First-principles data

According to LAK on r2SCAN geometries, an O atom (bonded to 2 In and 1 Ga; 2.75 Å from the defect) at an O vacancy holding one H (charge -1; as H on metal; the missing O was bonded to 1 In and 2 Ga; nearest metals In at 1.7 Å, Ga at 1.9 Å, Ga at 1.9 Å, Ga at 3.2 Å and Ga at 3.6 Å) in amorphous oxide with a metal composition of In:Ga:Zn = 1:4:1 (remark: such values missed their lab check; a learned potential made the glass; metals trap two of the electrons, and in HSE06 such forms are almost never as stable as charge +1) has a ¹⁷O NMR quadrupolar coupling parameter C_Q of 5.70 MHz.
According to r2SCAN+rVV10, O2 adsorbed on bare Re(0001) (coverage 0.95 per nm², intact) (remark: this method missed its lab check; at best metastable, as a reacted form is lower in r2SCAN+rVV10) has an adsorption energy, defined as E(adsorbate/surface) − E(surface) − E(free adsorbate) of -1.07 eV.